Computed values

r²SCAN gives NaHgIn intermetallic (P-6m2) a wavelength (dip in reflectance) of 460 nm and a reflectance (dip in reflectance) of 57 %. r²SCAN predicts that Sc6PtAu5 intermetallic (Immm) has a wavelength (dip in reflectance) of 490 nm and a reflectance (dip in reflectance) of 22 %. r²SCAN predicts that Y3ScAu4 intermetallic (P4/mmm) has a wavelength (dip in reflectance) of 460 nm and a reflectance (dip in reflectance) of 29 %. r²SCAN predicts that Au2ZnAl2 intermetallic (Pmmn) has a wavelength (dip in reflectance) of 410 nm and a reflectance (dip in reflectance) of 53 %. r2SCAN+rVV10 gives LaGeSb (Cmcm) a wavelength (dip in reflectance) of 480 nm and a reflectance (dip in reflectance) of 42 %. r²SCAN gives La2Pd4InGe3 (P-4m2) a wavelength (dip in reflectance) of 420 nm and a reflectance (dip in reflectance) of 35 %. r²SCAN gives SrRh2B2 (strontium rhodium boride) (Fddd) a wavelength (dip in reflectance) of 670 nm and a reflectance (dip in reflectance) of 44 %. r²SCAN predicts that Hf4Mn intermetallic (I4/m) has a wavelength (dip in reflectance) of 580 nm and a reflectance (dip in reflectance) of 50 %. r²SCAN predicts that Sr2MgCu4Sn3 intermetallic (P-4m2) has a wavelength (dip in reflectance) of 400 nm and a reflectance (dip in reflectance) of 40 %. r²SCAN predicts that Cu2PSe4 (I-42m) has a wavelength (dip in reflectance) of 520 nm and a reflectance (dip in reflectance) of 20 %. r²SCAN predicts that HfTaMo2 intermetallic (P4/mmm) has a wavelength (dip in reflectance) of 460 nm and a reflectance (dip in reflectance) of 44 %. r²SCAN gives Ca2Ag5Al5 intermetallic (Pmmm) a wavelength (dip in reflectance) of 670 nm and a reflectance (dip in reflectance) of 52 %. r²SCAN predicts that Mg2AgAu (Fm-3m) has a wavelength (dip in reflectance) of 650 nm and a reflectance (dip in reflectance) of 70 %. r²SCAN gives Fe2TaSn (Fm-3m) a wavelength (dip in reflectance) of 510 nm and a reflectance (dip in reflectance) of 45 %. r²SCAN predicts that Y5Au2Bi intermetallic (I4/mcm) has a wavelength (dip in reflectance) of 400 nm and a reflectance (dip in reflectance) of 35 %. r²SCAN predicts that Ti2TaZn (P4/mmm) has a wavelength (dip in reflectance) of 740 nm and a reflectance (dip in reflectance) of 50 %. r²SCAN gives SrCa2YPd intermetallic (P4/mmm) a wavelength (dip in reflectance) of 690 nm and a reflectance (dip in reflectance) of 61 %. r²SCAN gives TiFeNiGa intermetallic (F-43m) a wavelength (dip in reflectance) of 740 nm and a reflectance (dip in reflectance) of 48 %. r2SCAN+U gives BiPuO4 (bismuth plutonium oxide) (I41/amd) a wavelength (dip in reflectance) of 660 nm and a reflectance (dip in reflectance) of 14 %. r2SCAN+rVV10 gives YMg2Sb2 (yttrium magnesium antimonide) (P-3m1) a wavelength (dip in reflectance) of 720 nm and a reflectance (dip in reflectance) of 24 %. r²SCAN predicts that NiCuGa2 intermetallic (Pnma) has a wavelength (dip in reflectance) of 700 nm and a reflectance (dip in reflectance) of 54 %. r²SCAN gives MoGeAs (C2/m) a wavelength (dip in reflectance) of 690 nm and a reflectance (dip in reflectance) of 45 %. r²SCAN predicts that Ti2NbPd intermetallic (P4/mmm) has a wavelength (dip in reflectance) of 420 nm and a reflectance (dip in reflectance) of 49 %. r²SCAN predicts that SrZrIr2Al intermetallic (I-4m2) has a wavelength (dip in reflectance) of 520 nm and a reflectance (dip in reflectance) of 44 %.